OH-terminated wz-CoO(0001), 5.7 bridge-bonded OH per nm², a model for cobalt's native oxide, butylphosphonic acid adsorbed, 1.40 nm² cell | r2SCAN+rVV10 | shortest distance from the molecule's O to the surface's Co 2.18 Å | shortest distance from the molecule's H to the surface's O 1.42 Å | shortest distance from the molecule's O to the surface's H 2.20 Å | elongation of the molecule's most stretched O-H bond on adsorption 12 % | net Bader charge of the adsorbed molecule -0.08 e